Computed values

MACE-MPA-0 (machine-learned potential) gives Ta4AlTe4Se4 [F-43m, no. 216] (remark: without LO-TO splitting) an ω_max(Γ) of 292 cm-1.

PBEsol gives PbFCl-type BaFCl (remark: without LO-TO splitting) an ω_max(Γ) of 289 cm-1.